Q: What does SevenNet-l3i5+D3(BJ) (machine-learned potential) give for RbNa2Au3BiSb [#160]?
A: The Voigt–Reuss–Hill shear modulus is 10.93 GPa, the E_Hill is 29.06 GPa, the maximum zone-centre phonon frequency ω_max of the modelled cell is 185.9 1/cm, the ΔE_mix vs. R-3m RbNa2Au3Bi2 and R-3m RbNa2Au3Sb2 is 0.186 meV atom⁻¹, the Poisson's ratio νH in the Hill approximation is 0.329 and the longitudinal sound speed in the polycrystalline material is 2.289 km s⁻¹.

Q: What does r2SCAN+D3(BJ)-ATM give for a neutral V-on-Hf antisite (site 2 of 2) in Hf2TiVO8 [Pmmm] (36-atom cell)?
A: The net μ_spin per cell is 4 Bohr magnetons and the highest spin magnetic moment among all atomic sites is 1.004 Bohr magnetons.

Task: estimate the DFT-r2SCAN result for the (10-10) surface of Hf2AlC MAX phase [P63/mmc] (11.2 Å film).
Answer: work function 3.87 eV

Task: estimate the DFT-r2SCAN result for Fr4Na3AgS4 [#12].
Answer: formation energy from the elements -0.97 eV per atom

Task: estimate the v2-sregTM result for the (11-20) surface of YGa3Al2 [P-3m1] (11.3 Å film).
Answer: work function 4.11 eV

Q: What does SOGGA give for a neutral Nb monovacancy (VNb) (site 2 of 4) in Nb15In [#221] (32-atom cell, Nb-rich) (remark: doubtful: it includes the strain energy of another functional's geometry)?
A: The formation energy is 3.07 eV.

Q: What does DFT-HSE06 give for Ir3B2 (010) [#43] (9.0 Å film)?
A: The density of electronic states g(E) within roughly 0.2 eV on either side of the Fermi level is 0.374 states/eV per atom.

Task: estimate the DFT-PBEsol result for Ta4MoS10 [#160] (remark: doubtful: it includes the strain energy of another functional's geometry).
Answer: formation energy from the elements -1.17 eV per atom

Task: estimate the r2SCAN+rVV10 result for Bi substituting for Sn in SnSbAs2 [R3m] (14.3% Bi).
Answer: cell length a 3.944 Å, lattice parameter c 23.49 Å, avg. dopant–NN distance (3 neighbors) 2.743 Å and change in cell volume per atom 3.435 %

Task: estimate the DFT-HSE06 result for Sr-site Ag (AgSr) in orthorhombic SrCuO2 (1 in 8).
Answer: density of electronic states g(E) within roughly 0.4 eV on either side of the Fermi level 0.118 states/eV per atom

Q: What does DFT-PBEsol give for Nb6Zr2VCr3 [#65]?
A: The theoretical bandgap is 0.00 eV.

Q: What does DFT-r2SCAN give for Sn-site Sb (SbSn) (8-fold site) in Hf5Sn4 [#193] (1 in 16)?
A: The substitution energy is -0.41 eV.